Computed values

DFT-PBEsol run on Ba3SrHf2S8 (space group C2) finished: shear modulus (Hill average) = 12.42 GPa, Young's modulus (Hill average) = 32.98 GPa, Poisson's ratio (Hill average) = 0.327, longitudinal speed of sound in a polycrystal = 3.262 km/s, transverse speed of sound in a polycrystal = 1.653 km/s
PET-OMat-S (machine-learned potential) run on Cu3Ni (space group I4/mmm) finished: volume = 11.5 Å³/atom
DFT-PBEsol run on PbCd5Te2S4 (space group P1) finished: formation energy = -0.48 eV/atom
DFT-r2SCAN run on Al2Au2Se3Te (space group C2), at 6 gigapascals finished: static dielectric constant = 13.5
SevenNet-0+D3(BJ) (machine-learned potential) run on Al6AsN5 (space group P31m) finished: volume = 12.0 Å³/atom
DFT-HSE06 run on S2SeTe2Zn5 (space group Cm), ε_biax = +1% in the (001) plane finished: calculated band gap = 1.96 eV
SevenNet-l3i5 (machine-learned potential) run on CaCuF6 (space group R-3) finished: bulk modulus = 15 GPa
DFT-HSE06 run on GeSi2Sn3 (space group Imm2), ε_biax = -1.5% in the (001) plane finished: calculated band gap = 0.72 eV
DFT-PBEsol run on NiRuY2 (space group P4/mmm) finished: elastic constant C33 = 177.2 GPa, elastic constant C44 = 39.24 GPa, Drude plasma energy (mean over directions) = 3.311 eV, Drude plasma energy (in the basal plane) = 2.850 eV, Drude plasma energy (along c) = 4.080 eV, resistivity times mean free path, ρλ (mean over directions) = 21.84 10⁻¹⁶ Ω m²
DFT-HSE06 run on FeNiPt2 (space group P4/mmm), biaxially strained by +1% in the (001) plane, cell otherwise fixed finished: density of states within about 0.2 eV of the Fermi level = 0.238 states/eV per atom, spin polarisation near the Fermi level = -35.84 %, largest spin moment on one atom = 3.767 μB, energy relative to the unstrained cell = 4.024 meV/atom, mean in-plane stress, positive in tension = 4.572 GPa
DFT-r2SCAN run on OTiZr3 (space group Pm-3m) finished: formation energy = -1.17 eV/atom
DFT-r2SCAN run on CHf2Sn MAX phase finished: lowest optical phonon at the zone centre (negative if imaginary) = 53.31 cm⁻¹
PBEsol+U run on HfMn2O6 (space group P-31m) (remark: not the ground state) finished: net magnetic moment = 0.67 μB/atom
DFT-r2SCAN run on PbCdSnS3 (space group P3m1), -1.5% biaxial strain in the (0001) plane finished: volume = 23.4 Å³/atom
BEEF-vdW run on FrKI2 (space group R-3m), -1.5% biaxial strain in the (0001) plane finished: volume = 55.3 Å³/atom
HSEsol run on Ge3MoSiW (space group Cm) finished: bulk modulus = 214 GPa
HISS run on Ra2ZnTeO6 (space group Fm-3m) finished: lowest optical phonon at the zone centre (negative if imaginary) = 106.5 cm⁻¹
HSE03 run on MgSn (space group Pm-3m) (remark: doubtful) finished: mean Fermi velocity = 15.23 10⁵ m/s
rSCAN run on LaMgPt2Zn2 (space group P-3m1) finished: density of states within about 0.2 eV of the Fermi level = 0.352 states/eV per atom
DFT-HSE06 run on MnNa2S4Sn (space group I-4), ε_biax = +2% in the (001) plane finished: highest zone-centre vibration of the computed cell = 364.6 cm⁻¹, largest spin moment on one atom = 4.465 μB, energy relative to the unstrained cell = 1.282 meV/atom, mean in-plane stress, positive in tension = 0.405 GPa
DFT-r2SCAN run on CsLiMgTe2 (space group I-4m2) finished: hole mass (harmonic mean over directions) = 1.054 m_e
DFT-HSE06 run on barium digermanate (space group P-1) finished: calculated band gap = 4.07 eV
DFT-PBEsol run on Ca2Se5W (space group C2) finished: formation energy = -0.92 eV/atom
PET-OMat-S (machine-learned potential) run on CN3Nb2Zr2 (space group Cmmm) finished: lowest optical phonon at the zone centre (negative if imaginary) = 28.62 cm⁻¹